Simulation summary

ωB97M-V/SMD//B3LYP-D4 predicts that the aqueous cleavage of the Si-O bond of Si(OH)-O at a corner of the cage Si4O6, whose other corners bear H (a cluster model of SiO2) by HF with H3O⁺ (3 further explicit waters, etchant at 1 mol/L, its parts already together, associative path) (remark: this method missed its lab check) has an overall free-energy barrier ΔG‡ (25 °C, largest climb from the reactants or any earlier minimum) of 48.6 kJ mol⁻¹ and a log10 of the per-bond transition state theory rate in s⁻¹ at 25 °C with 1 M preformed etchant complex of 4.3.